When the vacancy-tellurium pair (V(Ga)–Te(P)) in 3C-gallium monophosphide (charge state +1, total spin 3/2, approximate point group C3v) is calculated with DD-PBE0 on HSE06 geometries (remark: such values missed their lab check; the ground state is unsure; not corrected for spin contamination), the electron spin dipole-dipole part of the fine-structure parameter D is 331 MHz and the spin-spin ZFS parameter abs(ESS) is 0.00 MHz.